Calculated properties

Cu2MgY [Fm-3m]; MS2 (remark: doubtful: it includes the strain energy of another functional's geometry); formation energy: -0.17 eV per atom
Hg2Zn2S3Se [Cm]; PBE0-1/3; computed widest gap near the Fermi level: 2.660 eV; computed gap between filled and empty levels: 2.660 eV
AgSn(101) surface [I4/m], d_slab = 8.9 Å; PET-OMAD-S (machine-learned potential); surface energy: 0.55 J/m²
Al2O6SrTi [C2/c]; rigid-ion Morse (force field) (remark: without LO-TO splitting); highest zone-center phonon frequency: 868 cm⁻¹
NSnTi2(11-20) surface [P63/mmc], d_slab = 7.8 Å; r2SCAN+SOC (remark: doubtful: it includes the strain energy of another functional's geometry); surface energy: 1.54 J/m²
Ge4Se3TeZn4 [P3m1]; HSE06; Poisson's ratio (Hill average): 0.261; longitudinal speed of sound in a polycrystal: 2.336 km/s; transverse speed of sound in a polycrystal: 1.329 km/s; elastic Debye temperature: 152.1 K; density of states within about 0.4 eV of the Fermi level: 0.278 states/eV per atom
IrLi3O4 [P-1], Mg substituting for Li (MgLi) (site 1 of 2), sublattice concentration 1/18; r2SCAN; lattice constant a: 3.058 Å; lattice constant b: 5.006 Å; lattice constant c: 5.079 Å; mean distance from the doped site to its 6 nearest neighbours: 2.069 Å; change in volume per atom: 0.620 %
Ga7AlAs8 [Fmm2], Sn substituting for Ga (site 1 of 3), 1 in 21; HSE06; computed widest gap near the Fermi level: 1.295 eV; computed gap between filled and empty levels: 0.000 eV
K2RuO2F4 [C2/m], neutral K vacancy, 36-atom cell, from the pure elements; r2SCAN; formation energy: 5.45 eV
As2In7Sb5 [P1], Sn substituting for In (SnIn) (site 1 of 7), sublattice concentration 1/14; PBEsol (remark: doubtful: it includes the strain energy of another functional's geometry); substitution energy: 0.41 eV
Cu4Ti3 [I4/mmm]; r2SCAN; lattice constant a: 3.114 Å; lattice constant c: 19.78 Å [experiment: a = 3.126 Å (Cu4Ti3 type)]
Ga3V5 [I-4m2]; WC; density of states within about 0.4 eV of the Fermi level: 0.779 states/eV per atom
CoRu5W2 [Amm2], Ta substituting for W (TaW) (site 1 of 2), sublattice concentration 1/8; rSCAN; density of states within about 0.4 eV of the Fermi level: 0.939 states/eV per atom
Ca2Ta2O7 [C2/m], (110) surface, 16.3 Å film; HSE06; surface energy: 0.76 J/m²
AgMg4Sc3(110) surface [P4/mmm], d_slab = 9.8 Å; r2SCAN+SOC; work function: 3.82 eV
AgAl [Pmmn], (001) surface, 18.9 Å film; r2SCAN; mean distance to the nearest neighbour: 2.707 Å; distance between the film's outermost nuclei: 17.80 Å; shortest distance between two atoms: 2.632 Å